DFT results

Zr2Si [I4/mcm], 0.2 at.% excess Si
functional: r2SCAN + dilute-defect thermodynamics
remark: this method missed its lab check on diffusion in compounds; a lower path may exist
Ea = E_f + Em for diffusion along [001] mediated by Si antisite-vacancy pairs at 300 °C, effective value: 3.95 eV